Calculated properties

compound, symmetry, case, functional, substitution energy [eV]
CaNi2P2O8, "R-3, No. 148", "Ba on the Ca site (Ba_Ca), substitution level 1/4", r2SCAN+rVV10, -0.8